{"formula": "(110)-oriented Co2 Ge1 Ni2 Si3 surface", "sg": "Fmm2, #42", "case": "4.4 Å film", "xc": "DFT (r2SCAN)", "computed band-gap energy [eV]": 0.00}
{"formula": "Sr3Cu2O5", "sg": "Immm", "case": "(010) surface, 7.8 Å film", "xc": "hybrid DFT (HSE06)", "conduction band minimum below the vacuum level [eV]": 3.51}
{"formula": "CaY2Al9", "sg": "R-3m", "case": "neutral Y-on-Al antisite (site 2 of 3), 48-atom cell, from the pure elements", "xc": "WC", "remark": "doubtful: it includes the strain energy of another functional's geometry", "energy of formation [eV]": -0.12}
{"formula": "Ag-Al compound Ag4Al5", "sg": "P-1, #2", "case": "(100) slab, 4.0 Å film", "xc": "MACE-MPA-0 (machine-learned potential)", "specific surface energy [J m⁻²]": 0.85}